Calculated properties

NbLi7O6 [R3], +2% biaxial strain in the (10-10) plane | GGA-PBE (remark: doubtful) | reciprocal of the direction-averaged inverse hole effective mass 1.317 m0
hafnium titanate (HfTiO4) [R-3m] | rVV10 | reciprocal of the direction-averaged inverse hole effective mass 0.657 m0